DFT results

| formula | case | method | remark | core-level Zn 2p binding-energy shift (relative to its element's mean in the defect-free film) [eV] |
|---|---|---|---|---|
| amorphous InGaZnO4 of low density (4.75 g/cm³) | Zn atom (neighbours O at 1.88, 1.96, 1.99 and 2.03 Å; nearest metal Zn at 2.73 Å), defect-free, quenched sample 6 | HSE06 ΔSCF on r²SCAN geometries | not checked against measurements; a learned potential made the glass | -0.29 |